DFT results

r²SCAN+rVV10 gives orthorhombic InMnLaSe3 (space group Cmcm) a minimum manganese–selenium bond distance d_min of 2.49 angstrom, a minimum lanthanum–selenium bond distance d_min of 3.00 angstrom and a minimum indium–selenium bond distance d_min of 3.36 angstrom.